DFT results

HISS gives C on Ga's site with added H near the interface of Al2O3 on cation-terminated In0.5Ga0.5As(001) (In0.5Ga0.5As side, 2.9 Å from interface 1, i.e. the upper (001) face of In0.5Ga0.5As with cation termination meeting Al2O3) (remark: one site in one model; includes a wider rearrangement of the stack; the defect moves or rebonds away from this site; not checked against measurements) a binding energy of H relative to a free H atom (positive if bound), charge state 0 before and after binding of 4.00 eV, a binding energy of H relative to a free H atom (positive if bound), charge state -1 before and after binding of 2.95 eV, a binding energy of H in the p-type limit (EF at the In0.5Ga0.5As VBM, free-atom reference, positive if bound) of 3.61 eV, a binding energy with respect to free atomic hydrogen for a mid-gap Fermi level in In0.5Ga0.5As (positive means favourable) of 3.56 eV and an energy gain on capture of a neutral H atom from vacuum (Fermi level at the In0.5Ga0.5As conduction-band minimum, positive if exothermic) of 3.98 eV.
HISS gives an O vacancy with added H near the interface of amorphous Al2O3 on β-Ga2O3(-201) (a-Al2O3 side of interface 1, d = 3.1 Å) (remark: one site in one model; a lower structure may be missing; not checked against measurements) a binding energy (positive if bound) relative to a free H atom (Fermi level at the CBM of β-Ga2O3) of 3.32 eV.